DFT results

monoclinic zirconia (P21/c), Ge-on-Zr substitution neighboring a Ge-on-Zr substitution, charge +1, spin 1/2, about Ci symmetry, nucleus: O with 3 Zr at 2.09 to 2.19 Å, 2.5 Å from the atom with the most spin, mean of 2 alike by r2SCAN on HSE06 geometries -> nuclear quadrupole coupling constant of ¹⁷O -1.31 MHz, net spin within the atom's Voronoi cell 0.018 electrons
monoclinic HfO2 (P21/c), Si on Hf's site next to interstitial N, charge +2, spin 1/2, about C1 symmetry, nucleus: O with 1 N at 1.30 Å and 2 Hf at 2.18 to 2.41 Å, 1.3 Å from the atom with the most spin by r2SCAN on HSE06 geometries -> nuclear quadrupole coupling constant of ¹⁷O -12.5 MHz, net spin within the atom's Voronoi cell 0.201 electrons